Calculated properties

DD-RSH-CAM gives interstitial Ti in zinc-blende ZnSe in F-43m (remark: further charges may be stable) an E_rel (h⁺ capture at q = +1) of 0.27 eV, a ⟨ħω⟩ (h⁺ capture, initial q = +1) of 26 meV and a luminescence band width at 300 K for capture of a hole by the defect with charge +1 of 0.29 eV.